| Crystal | Space group | Method | E_form [eV/atom] |
|---|---|---|---|
| K3NS2O6·H2O | P-1 | DFT (r2SCAN) | -1.56 |